Calculated properties

At the r²SCAN+rVV10 level, LiTl2In3F12 [P21/c] shows a ρ_calc of 6.02 g/cc, a decomposition energy ΔE_d (compound minus competing phases) of 21 meV atom⁻¹ and a cohesion energy of 4.08 eV per atom.
At the HSE06+D3 level, Ti₁₅P₂S₃₁ [R3m, No. 160] shows a ρ_calc of 3.12 g/cc and a decomposition energy ΔE_d (compound minus competing phases) of 97 meV atom⁻¹.
According to DFT (r2SCAN), Ba₃NTe [P6₃/mmc, No. 194] has a ρ_calc of 5.67 g/cc, a decomposition energy ΔE_d (compound minus competing phases) of 94 meV atom⁻¹, a cohesion energy of 3.75 eV per atom and a DOS at the Fermi level of 0.75 per eV per atom.
According to DFT (r2SCAN), Ta₃Co₃GaSn₂ [Imm2, No. 44] has a ρ_calc of 11.31 g/cc, a decomposition energy ΔE_d (compound minus competing phases) of 100 meV atom⁻¹, a cohesion energy of 5.46 eV per atom and a DOS at the Fermi level of 0.76 per eV per atom.
According to DFT (r2SCAN), Ru₃SeS₅ [Pmn2₁, No. 31] has a ρ_calc of 6.30 g/cc, a decomposition energy ΔE_d (compound minus competing phases) of 46 meV atom⁻¹ and a cohesion energy of 4.63 eV per atom.
According to DFT (r2SCAN), Zr₆In₄C₃H₂ [P-3m1, No. 164] has a ρ_calc of 6.80 g/cc, a decomposition energy ΔE_d (compound minus competing phases) of 25 meV atom⁻¹, a cohesion energy of 5.48 eV per atom and a DOS at the Fermi level of 0.29 per eV per atom.
At the DFT (r2SCAN) level, Li3Mg2Be2Al3S10 [P21] shows a ρ_calc of 2.12 g/cc, a decomposition energy ΔE_d (compound minus competing phases) of 27 meV atom⁻¹ and a cohesion energy of 4.24 eV per atom.
According to DFT (r2SCAN), Cs2Na3WAs3Se [P21/c] has a ρ_calc of 4.17 g/cc, a decomposition energy ΔE_d (compound minus competing phases) of 90 meV atom⁻¹ and a cohesion energy of 3.03 eV per atom.
At the DFT (r2SCAN) level, BaSrTcO₅ [Pnma, No. 62] shows a ρ_calc of 5.94 g/cc, a decomposition energy ΔE_d (compound minus competing phases) of 8 meV atom⁻¹ and a cohesion energy of 5.50 eV per atom.
At the DFT (r2SCAN) level, ZnSc₅Nb₆O₂₄ [P1, No. 1] shows a ρ_calc of 4.90 g/cc, a decomposition energy ΔE_d (compound minus competing phases) of 42 meV atom⁻¹ and a cohesion energy of 6.70 eV per atom.
According to r²SCAN+rVV10, Rb2Li4VSbS8 [P-42m] has a ρ_calc of 2.74 g/cc, a decomposition energy ΔE_d (compound minus competing phases) of 40 meV atom⁻¹ and a cohesion energy of 3.67 eV per atom.
At the r²SCAN+rVV10 level, BeGaAsTe [R3m, No. 160] shows a ρ_calc of 5.18 g/cc, a decomposition energy ΔE_d (compound minus competing phases) of 14 meV atom⁻¹ and a cohesion energy of 3.55 eV per atom.
According to rev-vdW-DF2, Pt₂Br₃F₅ [P-1, No. 2] has a ρ_calc of 6.40 g/cc and a decomposition energy ΔE_d (compound minus competing phases) of 11 meV atom⁻¹.
At the DFT (r2SCAN) level, Ca₁₇CuMo₅ReO₃₆ [P1, No. 1] (nonmagnetic calculation) shows a ρ_calc of 4.00 g/cc and a cohesion energy of 5.76 eV per atom.
At the r²SCAN+rVV10 level, Cs₆OTe [P2₁/m, No. 11] shows a ρ_calc of 3.62 g/cc, a decomposition energy ΔE_d (compound minus competing phases) of 47 meV atom⁻¹, a cohesion energy of 2.17 eV per atom and a DOS at the Fermi level of 0.36 per eV per atom.
According to DFT (r2SCAN), Sc₄NiSi₈ [Pmm2, No. 25] has a ρ_calc of 3.64 g/cc, a decomposition energy ΔE_d (compound minus competing phases) of 69 meV atom⁻¹, a cohesion energy of 5.05 eV per atom and a DOS at the Fermi level of 0.27 per eV per atom.